First-principles data

SiGe (F-43m) with In on 0.926% of the Ge sites (2.2×10²⁰ cm⁻³) (ordered alloy, periodic array of neutral dopants, at the undoped r2SCAN lattice, no spin-orbit coupling) was studied in TASK on r2SCAN geometries (remark: not checked against measurements), where its M_rms·V_cell for dopant scattering of holes (q = 0.38 Å⁻¹, states 0.14 eV from Ev) equals 170 eV Å³.